DFT results

* tetragonal Mo1 O6 Re1 (P4mm): PET-OMAD-S (machine-learned potential) (remark: without LO-TO splitting) ω$_{max}$(Γ) 955 1/cm
* beta-MoB (Cmcm), at 5 GPa: rSCAN theoretical E$_{gap}$ 0.0 eV; vs measured: MoB (β, Cmcm) at ambient pressure: band gap 0 eV (metallic, no gap)